DFT results

4H-SiC [P63mc], Pd on Si's site, 4H polytype, hexagonal (h) Si site, charge +2, no free-carrier scattering, averaged over directions
functional: PBEsol (partly with r²SCAN force constants) + T-matrix and Boltzmann transport
remark: the same calculation in r2SCAN missed its lab check on dopants that give free carriers; the defect's scattering is probably a little low; from a small supercell, whose images affect the defect strongly
lattice thermal conductivity at 300 K (1e17 defects/cm³): 419 W/(m K)
lattice thermal conductivity at 300 K (1e18 defects/cm³): 384 W/(m K)
lattice thermal conductivity at 300 K (1e19 defects/cm³): 296 W/(m K)
lattice thermal conductivity at 300 K (1e20 defects/cm³): 152 W/(m K)

ZnInGaO4 [R3m], Pb on In's site, ordered model, charge +1, no free-carrier scattering, 1e20 defects/cm³
functional: r²SCAN + T-matrix and Boltzmann transport
remark: this method missed its lab check on dopants that give free carriers; the defect's scattering is probably a little low; the real, disordered material conducts heat much less well
lattice thermal conductivity at 300 K (perpendicular to c): 23.8 W/(m K)
lattice thermal conductivity at 300 K (along c): 15.6 W/(m K)